Task: estimate the ωB97X-D3(BJ) result for the TS of the silylation Pt(CH3)2(CO)2(g) + Si2H6(g) → Pt(SiH3)(CH3)(CO)2(g) + SiH3CH3(g) (spin multiplicity 1, reaction step 2/2).
Answer: Si-C distance (bond that the reaction forms) 2.14 Å and Si-C Mayer bond order (bond that the reaction forms) 0.79